Computed values

HSE12s run on tetragonal Pd4Pt5Ru [P4/mmm], (110) face, 5.8 Å slab (remark: doubtful: it includes the strain energy of another functional's geometry) finished: surface energy per unit area = 1.89 J/m^2
DFT-r2SCAN run on hexagonal GaCo3Mg2 [P6_3/mmc], (10-10) face, 12.6 Å slab (remark: doubtful: it includes the strain energy of another functional's geometry) finished: surface energy per unit area = 1.76 J/m^2
HSEsol+SOC run on rhombohedral RhLa2Se [R-3m], (11-20) face, 8.2 Å slab (remark: doubtful: it includes the strain energy of another functional's geometry) finished: surface energy per unit area = 1.01 J/m^2
EAM (force field) run on tetragonal Pd2Pt5Mg [I4/mmm], (100) face, 3.9 Å slab finished: surface energy per unit area = 1.79 J/m^2
DFT-HSE06 run on orthorhombic RuUB4 [Cmmm], (010) face, 9.3 Å slab (remark: doubtful: it includes the strain energy of another functional's geometry) finished: surface energy per unit area = 3.05 J/m^2
DFT-r2SCAN run on RbCoBiCl6 [P312], (11-20) surface, 6.7 Å film finished: surface energy per unit area = 0.07 J/m^2
SevenNet-l3i5 (machine-learned potential) run on tetragonal AlNi2Ti2 [P4/mbm], (100) face, 6.7 Å slab finished: surface energy per unit area = 1.87 J/m^2
PBEsol+D3(BJ) run on SrZn2Sn2 [P21/m], (010) surface, 9.0 Å film (remark: doubtful: it includes the strain energy of another functional's geometry) finished: surface energy per unit area = 1.02 J/m^2
SCAN+rVV10 run on trigonal BiLa3Se2 [P-3m1], (10-10) face, 11.4 Å slab (remark: doubtful: it includes the strain energy of another functional's geometry) finished: surface energy per unit area = 1.10 J/m^2
DFT-HSE06 run on monoclinic ordered GeS0.5Te0.5 [P2_1/m], (110) face, 13.1 Å slab finished: surface energy per unit area = 0.14 J/m^2
DFT-PBEsol run on γ-Rh2SrAs2, (100) face, 8.1 Å slab finished: surface energy per unit area = 1.01 J/m^2
DFT-r2SCAN run on TiVO4 [Pmma], (110) surface, 6.6 Å film finished: surface energy per unit area = 1.12 J/m^2
WC run on tetragonal PtV [P4/mmm], (110) face, 9.4 Å slab (remark: doubtful: it includes the strain energy of another functional's geometry) finished: surface energy per unit area = 2.99 J/m^2
DFT-PBEsol run on L12 Pt3Sn [Pm-3m], (311) surface, 7.2 Å film finished: surface energy per unit area = 1.78 J/m^2
SCAN+rVV10 run on SrMgPdGe2 [I-4m2], (100) surface, 8.6 Å film (remark: doubtful: it includes the strain energy of another functional's geometry) finished: surface energy per unit area = 1.14 J/m^2
PET-MAD-S 1.6 (machine-learned potential) run on Ti5WZn2 [I4/mmm], (100) surface, 6.8 Å film finished: surface energy per unit area = 2.12 J/m^2